{"formula": "F₆In₂Ti", "sg": "P3̄m1", "xc": "WC", "harmonic mean of the directional hole effective masses [m₀]": 1.398}
{"formula": "Co₃MoPt₃Ti", "sg": "P4̄m2", "case": "-0.75% biaxial strain in the (001) plane", "xc": "r²SCAN", "density of states within about 0.2 eV of the Fermi energy [states/eV per atom]": 0.637, "spin polarization ratio near the Fermi energy [%]": -27.27, "highest spin moment of any atom [μ_B]": 1.781}
{"formula": "Hg₃PbSSe₃", "sg": "P3m1", "xc": "PBE0", "remark": "doubtful", "computed minimum direct band gap [eV]": 1.379}
{"formula": "CoRu₇", "sg": "Fm3̄m", "xc": "PBEsol", "remark": "doubtful", "elastic Debye temperature θD [K]": 575.5}
{"formula": "C5H4N2O3S2", "sg": "P-1", "case": "at 4 GPa", "xc": "LDA", "computed energy band gap [eV]": 1.80}
{"formula": "GeHf₅Ni₄", "sg": "P4/mmm", "xc": "PET-OMat-S (machine-learned potential)", "C44 [GPa]": 11.55, "Poisson's ratio νH in the Hill approximation": 0.431, "aggregate compressional wave velocity VP [km s⁻¹]": 3.645, "shear sound speed (polycrystalline) [km s⁻¹]": 1.267, "elastic Debye temperature θD [K]": 168.5}
{"formula": "AgCl₆RhTl₂", "sg": "Fm3̄m", "xc": "HSE06", "formation enthalpy [eV per atom]": -0.88}
{"formula": "Cl₆NaSbSr", "sg": "P312", "xc": "PBEsol", "remark": "without LO-TO splitting", "highest Γ-point phonon frequency [cm⁻¹]": 240}
{"formula": "Au₇PtZr", "sg": "Imm2", "xc": "PBEsol", "B0 [GPa]": 174}
{"formula": "K₂O₇PbTa₂", "sg": "I4/mmm", "xc": "r2SCAN+rVV10", "computed minimum direct band gap [eV]": 3.245}
{"formula": "CuRh₈", "sg": "I4/mmm", "xc": "MS-B86bl", "density of states within about 0.2 eV of the Fermi energy [states/eV per atom]": 1.611}
{"formula": "Pt2Ag3", "sg": "I4/mmm", "xc": "SevenNet-0 (machine-learned potential)", "B0 [GPa]": 138}
{"formula": "Ag₂BiGaSe₄", "sg": "P1̄", "case": "P-1 order", "xc": "PET-MAD-S 1.6 (machine-learned potential)", "formation enthalpy [eV per atom]": -0.39}
{"formula": "Ag₂CdGeSe₃Te", "sg": "Cm", "case": "+0.5% uniaxial strain along [100]", "xc": "PBEsol", "E_strain [meV atom⁻¹]": 0.073, "applied uniaxial stress (σ > 0 for tension) [GPa]": 0.222}
{"formula": "Cu₃PS₄", "sg": "P4̄3m", "xc": "LDA", "remark": "doubtful: the average over energy may be far from the value at the Fermi level itself, and can even change the other way", "density of states within about 0.2 eV of the Fermi energy [states/eV per atom]": 0.163}
{"formula": "FeP₄Ru", "sg": "P2/m", "xc": "MACE-MPA-0 (machine-learned potential)", "polycrystalline shear modulus in the Voigt-Reuss-Hill approximation [GPa]": 132.7, "isotropic Young's modulus in the Voigt–Reuss–Hill (VRH) scheme [GPa]": 319.6, "Poisson's ratio νH in the Hill approximation": 0.204, "aggregate compressional wave velocity VP [km s⁻¹]": 7.939, "shear sound speed (polycrystalline) [km s⁻¹]": 4.841, "elastic Debye temperature θD [K]": 664.9}